crystal & space group & case & theory & result \\
\hline
Pt$_3$NiSi$_4$ & Pmc2$_1$, #26 & +1.5% (001) biaxial strain, out-of-plane dimension fixed & DFT (PBE) & mean distance to the nearest neighbour 2.408 Å; shortest distance from Ni to its first shell of neighbours 2.385 Å; longest distance from Ni to its first shell of neighbours 2.954 Å \\
CaFe$_2$ZrO$_6$ & R32, #155 & fixed CaAl$_2$ZrO$_6$ cell & DFT (PBEsol) & mean distance to the nearest neighbour 1.933 Å; mean distance from the Fe site to its 6 nearest neighbours 1.895 Å \\
MnZrPTe$_2$ & - & atomically thin sheet & DFT (PBEsol) & mean distance to the nearest neighbour 2.539 Å; height between the outermost atoms 5.995 Å; lattice constant a 3.643 Å; mean distance from the Mn site to its 6 nearest neighbours 2.472 Å \\
HfZrO$_4$ & Pmmn, #59 & +1.6% (001) biaxial strain, out-of-plane dimension fixed & DFT-LDA & mean distance to the nearest neighbour 2.076 Å; shortest distance from Hf to its first shell of neighbours 2.070 Å; longest distance from Hf to its first shell of neighbours 2.349 Å \\
WMoSi$_4$ & P4/mmm, #123 & under uniaxial strain of +2% in the [110] direction, other dimensions fixed & DFT (PBEsol) & mean distance to the nearest neighbour 2.589 Å; shortest distance from Si to its first shell of neighbours 2.571 Å; longest distance from Si to its first shell of neighbours 2.662 Å \\
NiRu$_3$Si$_8$ & Pm-3m, #221 & fixed Co$_3$NiSi$_8$ cell & DFT (PBE) & mean distance to the nearest neighbour 2.263 Å; mean distance from the Ru site to its 8 nearest neighbours 2.366 Å \\
Ga$_2$SeS & P-6m2, #187 & - & PBE+D3(BJ) & mean distance to the nearest neighbour 2.407 Å; lattice constant a 3.682 Å; mean distance from the Ga site to its 4 nearest neighbours 2.418 Å \\
Rh$_3$Ag$_3$Sb$_2$ & P4mm, #99 & fixed Co$_3$Ag$_3$Sb$_2$ cell & DFT (PBEsol) & mean distance to the nearest neighbour 2.721 Å; mean distance from the Rh site to its first shell of neighbours 2.752 Å \\
MgTiO$_3$ & - & atomically thin sheet & DFT (PBEsol) & mean distance to the nearest neighbour 1.904 Å; height between the outermost atoms 3.007 Å; lattice constant a 5.141 Å; mean distance from the Mg site to its 3 nearest neighbours 1.914 Å \\
rocksalt TlBr & - & under uniaxial strain of +2.4% in the [001] direction, other dimensions fixed & DFT (PBEsol) & mean distance to the nearest neighbour 3.280 Å; shortest distance from Tl to its first shell of neighbours 3.280 Å; longest distance from Tl to its first shell of neighbours 3.358 Å \\
Mg$_2$CdIn$_2$SiO$_8$ & Cm, #8 & +1.6% (001) biaxial strain, out-of-plane dimension fixed & r2SCAN meta-GGA & mean distance to the nearest neighbour 1.944 Å; shortest distance from Si to its first shell of neighbours 1.656 Å; longest distance from Si to its first shell of neighbours 1.811 Å \\
YPdInO$_4$ & I4mm, #107 & fixed LaPdInO$_4$ cell & DFT (PBE) & mean distance to the nearest neighbour 2.171 Å; mean distance from the Y site to its 4 nearest neighbours 2.275 Å \\